Within r2SCAN+U, rhombohedral RbK₂PuI₆ (space group R3) is found to have a nearest neighbours (Pu–I) of 3.13 Å, a nearest neighbours (K–I) of 3.48 Å and a nearest neighbours (Rb–I) of 3.58 Å.

Ba$_2$Sc$_2$Bi$_2$P (space group I4/mmm, No. 139) was studied in r2SCAN+rVV10, where its colour CIELAB (L*) equals 69, its colour CIELAB (a*) equals 1, its colour CIELAB (b*) equals -2 and its colour CIELAB (C*) equals 2.

SrMg9Cu3 (space group C2/m) was studied in r²SCAN, where its permittivity at 633 nm (ε1) equals -19 and its permittivity at 633 nm (ε2) equals 14.

SrLaSe$_2$F (space group P4/nmm, No. 129) was studied in r2SCAN+rVV10, where its distance to the next valence band equals 0.00 eV.

MgFeGeO$_4$ (space group Imma, No. 74) was studied in r2SCAN+U shifted to the HSE06 gap, where its calculated onset above band gap equals 1.09 eV, its onset of direct absorption at 10 per μm equals 4.84 eV, its direct absorption at 589 nm equals 0.00 per μm and its efficiency of an ideal solar cell 0.5 μm thick by direct absorption equals 1.7 %.

Within r2SCAN+rVV10, Tl$_3$PuSb$_2$Se$_6$ (space group C2/m, No. 12) is found to have a field gradient Vzz (Sb) of -2.52 ×10²¹ V/m², a field gradient's asymmetry (Sb) of 0.16, a quadrupole coupling size (Sb) of 33.1 MHz and a highest NQR line (Sb) of 9.89 MHz.

HfTiSi$_2$ (space group Pmn2$_1$, No. 31) was studied in r²SCAN (remark: metallic, and in good metals electrons carry most of the heat), where its electronic thermal conductivity by Wiedemann Franz at 300 K equals 33 W/(m K), its bulk over shear modulus equals 1.50, its longitudinal sound speed equals 6.32 km/s, its transverse sound speed equals 3.76 km/s, its mean sound speed equals 4.16 km/s, its Debye temperature equals 493 K and its minimum lattice thermal conductivity equals 1.2 W/(m K).

La$_2$Au$_3$Al$_6$ (space group P$\bar{6}$2m, No. 189) was studied in r²SCAN, where its shear modulus equals 35.3 GPa, its Young's modulus equals 94.0 GPa, its Poisson ratio equals 0.33, its density equals 7.38 g/cm³, its hydrostatic bulk modulus equals 91.9 GPa and its universal anisotropy index equals 0.70.

ScRu$_3$Sn$_2$ (space group P$\bar{3}$m1, No. 164) was studied in r²SCAN, where its resistivity times mean free path along worst axis equals 52.7 ×10⁻¹⁶ Ω m².

C$_{11}$H$_{18}$N$_2$Sn (space group P$\bar{1}$, No. 2) was studied in r2SCAN+rVV10, where its energy above hull equals 145 meV/atom, its cohesive energy equals 4.44 eV/atom, its density equals 1.75 g/cm³ and its formation energy with spin-orbit coupling equals -0.067 eV/atom.

Nb$_3$VMo$_8$ (space group Immm, No. 71) was studied in r²SCAN, where its volume equals 16 Å³ per atom.

Within r²SCAN, Sc2Mg2Rh (space group I4/mmm) is found to have an electrons per atom (filled shells, Sc 3d) of 1.9, a band centre from the Fermi level (filled shells, Sc 3d) of -2.02 eV, an electrons per atom (filled shells, Rh 4d) of 8.4 and a band centre from the Fermi level (filled shells, Rh 4d) of -3.14 eV.

Within r²SCAN, Ca$_2$Ni$_4$AlSi$_3$ (space group P$\bar{4}$m2, No. 115) is found to have a quadrupole coupling size (Al) of 4.06 MHz and a highest NQR line (Al) of 1.22 MHz.

Within r2SCAN+rVV10, Y$_6$AlTe$_3$Se$_2$ (space group C2/m, No. 12) is found to have a mean Bader charge (Y) of 1.62 e, a mean Bader charge (Al) of -1.99 e, a mean Bader charge (Te) of -1.47 e and a mean Bader charge (Se) of -1.67 e.

Within r²SCAN, Nb$_4$RuIr$_3$ (space group Pmmm, No. 47) is found to have a permittivity at 633 nm (ε1) of 16 and a permittivity at 633 nm (ε2) of 28.

Antimony-121 Mössbauer spectra of Cs$_5$Sb$_8$ (space group P2$_1$/c, No. 14) was studied in r2SCAN+rVV10, where its mean isomer shift against InSb equals -1.00 mm/s.

Ba$_3$Tc$_2$O$_7$ (space group I4/mmm, No. 139) was studied in r²SCAN, where its mean electron effective mass equals 0.40 electron masses.

Within r²SCAN, Na$_2$Ca$_2$Ta$_3$O$_{10}$ (space group I4/mmm, No. 139) is found to have an electrons per atom (filled shells, Ta 5d) of 2.6, a band centre from the Fermi level (filled shells, Ta 5d) of -7.54 eV, an electrons per atom (filled shells, O 2p) of 5.0 and a band centre from the Fermi level (filled shells, O 2p) of -6.49 eV.

Within r2SCAN+rVV10, AgPSe2 (space group P212121) is found to have a mean Bader charge (Ag) of 0.32 e, a mean Bader charge (P) of 0.37 e and a mean Bader charge (Se) of -0.35 e.

Within r²SCAN, Hf$_2$TiNiPd$_3$As$_4$ (space group Pm, No. 6) is found to have a nearest neighbours (Ni–As) of 2.39 Å, a nearest neighbours (Pd–As) of 2.46 Å, a nearest neighbours (Ti–As) of 2.53 Å and a nearest neighbours (Hf–As) of 2.70 Å.

Within r²SCAN, monoclinic Ca₃Pa₂PuN₆ (space group C2/m) is found to have a volume of 15 Å³ per atom.

Within r2SCAN+U, Ba$_2$VO$_4$ (space group P2$_1$/c, No. 14) is found to have a volume of 17 Å³ per atom.

Within r²SCAN, GdLuV$_2$O$_8$ (space group I$\bar{4}$m2, No. 119) is found to have a mean electron effective mass of 1.20 electron masses.

Within r2SCAN+rVV10, Ca2YHfBi4 (space group P2/m) is found to have a mean interband ε2 from 800 to 2500 nm of 16.